Calculated properties

crystal	symmetry	system	functional	result
Ti$_{3}$Si$_{4}$C$_{7}$	R3m	-1% biaxial strain in the (10-10) plane	r2SCAN	lattice constant c 55.08 Å; density 3.562 g/cm³; mean distance to the nearest neighbour 1.915 Å; shortest distance from Ti to its first shell of neighbours 1.967 Å; longest distance from Ti to its first shell of neighbours 2.067 Å; strain normal to the (10-10) plane 0.548 %
MgCd$_{2}$ZnSe$_{4}$	R3m	-	HSE06	density 4.873 g/cm³; mean distance to the nearest neighbour 2.566 Å; lattice constant a 4.230 Å; lattice constant c 41.58 Å; mean distance from the Se site to its 4 nearest neighbours 2.595 Å
InGa5PAs5	Pmm2	-	r2SCAN	calculated band gap 0.86 eV
Ti$_{2}$ZnN MAX phase	-	-	HISS	calculated band gap 0.00 eV